Task: estimate the r²SCAN+D3(BJ) result for Li6SnSi2F18 (P3).
Answer: alloy formation enthalpy from the P321 parent compounds Li2SnF6 and Li2SiF6 3.611 meV atom⁻¹